First-principles data

Compound  Case  Functional  Remark  Result
Si₂H₆ on Si-terminated tetragonal MoSi₂(112) with 14.5 preadsorbed F atoms per nm²  periodic surface cell of 1.24 square nanometres  r2SCAN+rVV10//rev-vdW-DF2  the same calculation in rev-vdW-DF2 missed its lab check on clean surfaces; the surface itself rearranges; the layer rearranges into a lower form than its reference; may include a further rebuilding of the surface  adsorption energy (negative if bound) -0.49 eV; change in adsorption energy from the clean surface (positive if weaker) -0.11 eV
wurtzite AlN  Li–B defect pair (Li_Al–B_Al), charge 0, spin 1, about C1 symmetry, nucleus: Al with 4 N at 1.87 to 1.91 Å, 4.73 Å from the atom with the most spin  r2SCAN on HSE06 geometries  -  quadrupole coupling eQVzz/h of ²⁷Al 4.84 MHz; net spin on the atom (in its Voronoi cell) -0.004 electrons
amorphous InGaO_x (In/Ga = 2/1)  In atom (bonded to 6 O at 2.09 to 2.28 Å), undefected host, quenched structure no. 6  HSE06 on r2SCAN geometries  such values missed their lab check, which had only other elements; a learned potential made the glass  quadrupole coupling C_Q of ¹¹⁵In -99 MHz
3-atom Cu cluster on H-passivated Si(111) with one H per surface Si atom  lowest-energy geometry found, no chemical reaction with the support  r2SCAN+rVV10  this method missed its lab check; an atom lies within the surface; includes the cost of raising sunken adatoms to the surface; includes a change of depth between the clusters; rests on an intact structure that is metastable against reacting with the surface  energy to detach one atom as an isolated adatom 0.66 eV